First-principles data

- tetragonal HfTiCu (P4/nmm), +0.75% biaxial strain in the (110) plane: r2SCAN meta-GGA density of electronic states g(E) within roughly 0.2 eV on either side of the Fermi level 0.493 states/eV per atom, ΔE vs. the undeformed cell 1.006 meV atom⁻¹, average in-plane stress (σxx + σyy)/2 (tensile > 0) 1.411 GPa
- trigonal Ti3S4SeTe (P3m1): LAK density of electronic states g(E) within roughly 0.2 eV on either side of the Fermi level 0.327 states/eV per atom